Calculated properties

1. Al4BeNa8Si7O24Cl2 (space group P-4, tetragonal), temperature: 300: HSE06 lattice thermal conductivity along the c axis at 300 K (BTE, HSE06) 3.83 W m-1 K-1
2. AlSiS (space group R-3m, rhombohedral): HSE06 cell volume per atom 23.1 A^3/atom
3. TiLi4O4 (space group Cmcm, orthorhombic), temperature: 300: HSE06 lattice thermal conductivity along the c axis at 300 K (BTE, HSE06) 10.75 W m-1 K-1
4. Ga2Fe6B(11-21) slab (space group P-62m, hexagonal): r2SCAN surface formation energy 2.05 J m-2